Calculated properties

Q: What does r2SCAN with spin–orbit coupling give for electrons as charge carriers in orthorhombic Mg2PdO4 (Imma, No. 74) (remark: The undoped crystal's own electrons and holes change the coefficient by 10 μV/K or more up to 10¹⁸ per cm³ at 900 K, and the second set's often at heavier doping and lower temperature too. Those values hang on the gap, and on giving electrons and holes the same relaxation time. r2SCAN usually makes a gap too narrow. HSE06 gives these bands a gap of 2.47 eV)?
A: The maximum PF/τ at room temperature is 15 ×10¹⁰ W/(m K² s), the maximum PF/τ at 600 K is 39 ×10¹⁰ W/(m K² s) and the maximum PF/τ at 900 K is 60 ×10¹⁰ W/(m K² s).

Task: estimate the r2SCAN+U and HSE06 result for orthorhombic Zn2VO4 (Imma, No. 74).
Answer: position of the strongest infrared absorption band 259 cm-1, intensity of the strongest IR band 1209 km/mol, summed IR intensity ΣI_IR 6732 km/mol and ω_LO,max 786 cm-1

Task: estimate the DFT (r2SCAN) result for rhombohedral Ca2NAt (R-3m, No. 166) (temperature: 300 K).
Answer: lattice thermal conductivity κ_L 3.4 W/(m K), lattice thermal conductivity without isotope scattering 3.4 W/(m K), lattice thermal conductivity including grain-boundary scattering (100 nm grains) 2.4 W/(m K), phonon thermal diffusivity 2.1 mm²/s, constant-volume heat capacity 1.60 MJ/(m³ K) and heat-capacity-weighted anharmonic phonon linewidth as a percentage of frequency 4.3

Task: estimate the r2SCAN+rVV10 result for cubic ordered CdTe0.25Se0.75 (P-43m, No. 215) (temperature: 300 K).
Answer: median heat-carrier MFP 80 nm, median velocity of the phonons responsible for heat conduction 1.7 km/s and median lifetime of heat-carrying phonons 62 ps